- γ-copper(I) chloride, (110) slab, slab thickness = 13.1 Å: PET-MAD-S 1.6 (machine-learned potential) (remark: doubtful: the cells may differ in a second way, such as a distortion that only some of them made, so their differences needn't come from the stated change) surface energy -0.02 J/m2
- monoclinic Si4TiZr (P21/m), (010) slab, slab thickness = 3.6 Å: PBE surface energy 1.58 J/m2
- rhombohedral Ga2Li3 (R-3m), (0001) slab, slab thickness = 4.6 Å: PBE (remark: doubtful: it includes the strain energy of another functional's geometry) surface energy 0.68 J/m2
- tetragonal Ni2Sc2Sn (P4/mbm), (100) slab, slab thickness = 7.0 Å: PET-OMat-S (machine-learned potential) surface energy 1.33 J/m2
- trigonal AlB2P3 (P3m1), (11-20) slab, slab thickness = 6.8 Å: PET-OMAD-S+D3(BJ) (machine-learned potential) surface energy 1.50 J/m2
- orthorhombic MoW5 (Cmmm), (010) slab, slab thickness = 6.7 Å: optB88-vdW (remark: doubtful: it includes the strain energy of another functional's geometry) surface energy 3.45 J/m2
- L12 PdCu3 (Pm-3m), (111) surface, 6.4 Å film: MEAM (force field) surface energy 1.30 J/m2
- Ta2NbC3 (P-3m1), (10-10) surface, 8.2 Å film: PBEsol surface energy 3.62 J/m2
- cubic cobalt ditelluride (Pa-3), (110) slab, slab thickness = 4.4 Å: r2SCAN (remark: doubtful: it includes the strain energy of another functional's geometry) surface energy 0.58 J/m2
- rhombohedral Ca2SeTe (R-3m), (11-20) slab, slab thickness = 8.7 Å: PBE surface energy 0.63 J/m2
- tetragonal Fe2NiRu (P4/mmm), (110) slab, slab thickness = 4.2 Å: PBE (remark: doubtful: it includes the strain energy of another functional's geometry) surface energy 2.22 J/m2
- monoclinic Cu3Ni2 (C2/m), (001) slab, slab thickness = 11.8 Å: r2SCAN surface energy 2.55 J/m2
- rhombohedral Al2CS (R3m), (11-20) slab, slab thickness = 5.2 Å: PBEsol (remark: doubtful: it includes the strain energy of another functional's geometry) surface energy 1.44 J/m2
- InScO3 (R3c), (11-20) surface, 8.1 Å film: PBEsol surface energy 1.41 J/m2
- tetragonal AlAs2Ga2Sb (I-4m2), (100) slab, slab thickness = 6.3 Å: MS2 (remark: doubtful: it includes the strain energy of another functional's geometry) surface energy 0.73 J/m2
- antifluorite magnesium germanide (Fm-3m), (311) slab, slab thickness = 17.3 Å: LAK (remark: doubtful: it includes the strain energy of another functional's geometry) surface energy 1.22 J/m2
- orthorhombic C3Hf2Ti (Immm), (001) slab, slab thickness = 4.8 Å: PBE (remark: doubtful: it includes the strain energy of another functional's geometry) surface energy 3.71 J/m2
- trigonal GaInSb2 (P3m1), (11-20) slab, slab thickness = 8.9 Å: LAK (remark: doubtful: it includes the strain energy of another functional's geometry) surface energy 0.38 J/m2
- wurtzite zinc sulphide, (10-10) slab, slab thickness = 13.3 Å: LDA (remark: doubtful: it includes the strain energy of another functional's geometry) surface energy 0.65 J/m2
- BiP (R3m), (11-20) surface, 10.2 Å film: PBEsol surface energy 0.57 J/m2
- orthorhombic PZT 50/50 (Amm2), (010) slab, slab thickness = 12.0 Å: LDA (remark: doubtful: it includes the strain energy of another functional's geometry) surface energy 1.02 J/m2
- orthorhombic GeO4Si (Cmmm), (100) slab, slab thickness = 12.1 Å: PBEsol surface energy 1.26 J/m2
- argutite (germania), (100) slab, slab thickness = 11.1 Å: PBE+D3(BJ) (remark: doubtful: it includes the strain energy of another functional's geometry) surface energy 1.16 J/m2
- monoclinic AsGa3PSb (Cm), (010) slab, slab thickness = 8.2 Å: PBE surface energy 0.52 J/m2